DFT results

Within r²SCAN+D3(BJ), PbZn₅Te₆ (space group P3m1) (remark: doubtful: it includes the strain energy of another functional's geometry) is found to have an E_form of -0.46 eV atom⁻¹.
Ga₂Al₂NSb₃ (space group C2) was studied in MACE-MPA-0 (machine-learned potential), where its E_form equals -0.21 eV atom⁻¹.
Mg₂CdTe₃ (space group I4/mmm) was studied in SevenNet-0 (machine-learned potential), where its E_form equals -0.65 eV atom⁻¹.
Nb₄MoGa (space group P4/mcc) was studied in DFT-PBEsol, where its E_form equals 0.09 eV atom⁻¹.
Within r²SCAN+rVV10, CaPtGe₂ (space group R3̄m) is found to have an E_form of -0.71 eV atom⁻¹.
Within DFT (LDA), PdSbSe (space group P213) (remark: doubtful: it includes the strain energy of another functional's geometry) is found to have an E_form of -0.43 eV atom⁻¹.
Within hybrid DFT (HSE06), CrIr₂Ni₉ (space group P4/mmm) (remark: doubtful) is found to have an E_form of -0.02 eV atom⁻¹.
Cr2S3Se (space group P3m1) was studied in rev-vdW-DF2, where its E_form equals -0.73 eV atom⁻¹.
PtTi₇ (space group Fm3̄m) was studied in PET-OMAD-S (machine-learned potential), where its E_form equals -0.19 eV atom⁻¹.
When BaMoO3 (Pm-3m) is measured, the formation enthalpy is -1234 kJ/mol. Within r²SCAN+rVV10, cubic perovskite BaMoO₃ (space group Pm3̄m) is found to have an E_form of -2.73 eV atom⁻¹.
Cu₃Co₂PtNi₂ (space group Fmmm) was studied in DFT (LDA) (remark: doubtful: it includes the strain energy of another functional's geometry), where its E_form equals 0.11 eV atom⁻¹.
Within vdW-DF2, W₂VS₅Te (space group P3m1) (remark: doubtful: it includes the strain energy of another functional's geometry) is found to have an E_form of -0.63 eV atom⁻¹.
Within BEEF-vdW, La₃Rh₂InGa₂ (space group Amm2) is found to have an E_form of -0.68 eV atom⁻¹.
Within SCAN, CaInI₃ (space group R3m) (remark: doubtful: it includes the strain energy of another functional's geometry) is found to have an E_form of -1.38 eV atom⁻¹.
Sc₂Se₃ (space group Immm) was studied in TM (remark: doubtful: it includes the strain energy of another functional's geometry), where its E_form equals -1.21 eV atom⁻¹.
Within SevenNet-l3i5 (machine-learned potential), Mg3Y2CuAu (space group C2) (C2 order) is found to have an E_form of -0.33 eV atom⁻¹.
Within DFT (LDA), Zr₂VAg (space group P4/mmm) is found to have an E_form of 0.00 eV atom⁻¹.
Within SCAN+rVV10, Au₂InPd₇Sn₂ (space group Cm) (remark: doubtful: it includes the strain energy of another functional's geometry) is found to have an E_form of -0.34 eV atom⁻¹.
Within hybrid DFT (HSE06), FePt₄Zn (space group P4/mmm) is found to have an E_form of -0.48 eV atom⁻¹.
CsSrCaO₆I (space group R3) was studied in DFT-PBEsol (remark: doubtful: two programs disagree under PBEsol), where its E_form equals -1.84 eV atom⁻¹.
Mg₃La₃RuPd₂ (space group P6̄2m) was studied in PET-OMat-S (machine-learned potential), where its E_form equals -0.50 eV atom⁻¹.
Within AM05, Y₃AsO₆ (space group R3̄) (remark: doubtful: it includes the strain energy of another functional's geometry) is found to have an E_form of -2.86 eV atom⁻¹.
Within DFT-PBEsol, LaAu (space group P6₃/mmc) is found to have an E_form of -0.63 eV atom⁻¹.
In the lab, VPO5 (phase not stated) shows a formation enthalpy of -1658.5 kJ/mol (298 K). Within r²SCAN+D3(BJ), VPO₅ (space group P4/nmm) is found to have an E_form of -2.46 eV atom⁻¹.
Mo₂CrRuN₄ (space group P3m1) was studied in RPA@r²SCAN, where its E_form equals -0.15 eV atom⁻¹.
Within r²SCAN+rVV10, La₃Cu₂Sn₄ (space group C2/m) is found to have an E_form of -0.74 eV atom⁻¹.
Within DFT (r2SCAN), Mg₂Ni₈ZnAu (space group P4̄m2) is found to have an E_form of -0.10 eV atom⁻¹.
Within DFT (r2SCAN), MgPt₄Ag (space group F4̄3m) is found to have an E_form of -0.34 eV atom⁻¹.
Zr₂PtNiSi₄ (space group Cmc2₁) (Cmc21 order with 50% unlike pairs) was studied in DFT-PBEsol, where its E_form equals -0.59 eV atom⁻¹.
PdNi₄Ag (space group F4̄3m) was studied in MS-B86bl (remark: doubtful: it includes the strain energy of another functional's geometry), where its E_form equals 0.14 eV atom⁻¹.
Ag₂ZnSnS₃Te (space group Cm) (Cm order with 67% unlike pairs) was studied in MS-PBEl (remark: doubtful: it includes the strain energy of another functional's geometry), where its E_form equals -0.23 eV atom⁻¹.
Within HSE06+D3(BJ), TaMo3S2Se4Te2 (space group P3m1) (remark: doubtful: it includes the strain energy of another functional's geometry) is found to have an E_form of -0.66 eV atom⁻¹.